[PBEsol] tetragonal Ni5Pd30B4 (space group I4/m): volume = 13.4 Å³/atom
[r²SCAN+rVV10] monoclinic LaTiSbS6 (space group P21/m): volume = 21.6 Å³/atom